Within rev-vdW-DF2, HfPt2S2Se4 [P3m1] (at 1.5 GPa) is found to have a cell volume per atom of 20.8 Å3/atom. CdAg3 [Pm-3m] was studied in SOGGA, where its cell volume per atom equals 17.1 Å3/atom. Ba2EuSb2 [P-3m1] was studied in PET-OMat-S (machine-learned potential), where its cell volume per atom equals 42.6 Å3/atom. VNbTiRu3 [P4mm] was studied in r2SCAN meta-GGA, where its cell volume per atom equals 14.6 Å3/atom.